{"formula": "non-crystalline InGaZnO₄ formed by cooling at 270 kelvin per picosecond", "case": "In atom (bonded to 5 O; 3.75 Å from the defect) at an O vacancy holding one H (charge +1; as H on metal; the missing O was bonded to 1 In and 3 Zn; nearest metals Zn at 1.9 Å, Zn at 2.3 Å, In at 2.6 Å, Zn at 2.9 Å and Ga at 3.2 Å)", "xc": "LAK on r²SCAN geometries", "remark": "such values missed their lab check, which had only other elements; a learned potential made the glass; includes a lasting rearrangement of the glass", "QCC C_Q for In-115 [MHz]": -190}